Q: What does HSE06 ΔSCF on r²SCAN geometries give for a Sn–vacancy defect pair (Sn_In–V_In) in InP (charge -2, atom: P with 1 Sn at 2.49 Å and 2 In at 2.56 Å, 2.3 Å from the defect) (remark: such values missed their lab check, which had only other elements; one k-point can split like atoms by about 0.3 eV)?
A: The ΔBE(P 2p) vs. defect-free bulk is -0.58 eV.

Q: What does r²SCAN ΔSCF give for P on C's site next to Si on C's site in 4H-SiC (P63mc) (4H polytype, charge +1, on the C site with 4 Si at 1.88 to 1.90 Å and the C site with 4 Si at 1.89 Å, atom: P with 4 Si at 2.13 to 2.15 Å, part of the defect) (remark: such values missed their lab check, which had only other elements)?
A: The P 2p core-level binding energy shift relative to substitutional P on the Si site in charge state +1 is -3.09 eV, the P 2p BE shift due to initial-state effects, relative to the P-on-Si defect at q = +1 is -2.97 eV and the core-hole screening contribution to the P 2p binding-energy shift with respect to substitutional P_Si with charge +1 is -0.12 eV.